| compound | system | functional | d(H–P) at the TS (bond formed) [Å] | d(N–In) at the TS (bond formed) [Å] | TS bond length of the H–N bond that is cleaved [Å] | lower bound on the imaginary vibrational wavenumber of the transition state [cm-1] |
|---|---|---|---|---|---|---|
| bare InP(110) facet | reaction N2H4 → NHNH2* + H* (dissociative adsorption), A = 1.47 nm² per surface cell | r2SCAN+rVV10 | 1.54 | 2.28 | 1.65 | 882 |